Simulation summary

an individual Zr atom on the (100) surface of Cu was studied in transition-state theory on r²SCAN+rVV10 (remark: this method missed its lab check on barriers; the prefactor is assumed, and may be tenfold off), where its exchange rate per path with a surface atom at 25 °C equals 1.0 s⁻¹, its exchange rate per path with a surface atom at 100 °C equals 330 s⁻¹, its exchange rate per path with a surface atom at 250 °C equals 230000 s⁻¹ and its exchange rate per path with a surface atom at 400 °C equals 8.9e+06 s⁻¹.